Within r2SCAN meta-GGA, BaZn<sub>2</sub>Al<sub>5</sub> (space group Immm) is found to have an elastic stiffness C44 of 37.2 GPa, an elastic stiffness C55 of 50.8 GPa and an elastic stiffness C66 of 51.2 GPa.

Within HSE06 hybrid DFT, NbCrMnAl (space group F-43m) is found to have a calculated electronic band gap of 0.46 eV.

Co<sub>2</sub>Mn<sub>3</sub>S<sub>8</sub> (space group C2/m) was studied in HSE06 hybrid DFT, where its calculated minimum direct band gap equals 1.22 eV.

AgSbBrCl<sub>6</sub> (space group C2) was studied in r2SCAN+rVV10, where its Sb–Cl nearest-neighbor distance equals 2.40 angstrom, its Br–Cl nearest-neighbor distance equals 2.46 angstrom and its Ag–Cl nearest-neighbor distance equals 2.68 angstrom.